Computed values

Crystal; Space group; System; Method; Remark; Result
Y5Si3; P63/mcm; -; r2SCAN+rVV10; -; net spin moment 0.0 μ_B/atom
Fe64AgSi63; Pm-3m, cubic; -; GGA-PBEsol; -; mean atomic volume 10 Å³/atom
AuTaO3; C2/m; -; r2SCAN+rVV10; -; ΔEf -2.1 eV/atom
CaAl2Si2-type BaMg2As2; P-3m1, trigonal; -; r²SCAN; -; mean atomic volume 27 Å³/atom
CaAl2O4; P21/c; -; r2SCAN+U, scaled to measurement; relaxed in a mixed state, so perhaps too high; photoluminescence (PL) emission energy of divalent manganese from r2SCAN with a Hubbard U correction 2.17 eV
CsTaS3; P63mc, hexagonal; -; r2SCAN+rVV10; -; "mass per unit volume 4.95 g/cm³; formation energy ΔEcp relative to the most competing phases 13 meV/atom; E_coh per atom 5.03 eV/atom"
ZnTiN2 (zinc titanium nitride); Pna21, orthorhombic; (110) slab; r2SCAN+rVV10; -; γ_surf 1.9 J/m^2
Ge2Te3; P-31c, trigonal; -; r²SCAN; -; ΔEf -0.1 eV/atom
ScPt5Ge; P4/mmm; (112) surface; r²SCAN; -; γ_surf 1.8 J/m^2
Mg4FeO5; C2/m; -; r2SCAN+U; -; net spin moment 0.0 μ_B/atom
Y2AlSe; Cmcm, orthorhombic; v_Al^0 center; r²SCAN; -; total magnetic moment change ΔM upon vacancy formation 0.00 Bohr magnetons
NiGaAl; F-43m, cubic; -; GGA-PBEsol; -; "mass per unit volume 5.84 g/cm³; formation energy ΔEcp relative to the most competing phases 77 meV/atom; electronic density of states at the Fermi level N(EF) 0.42 per eV per atom"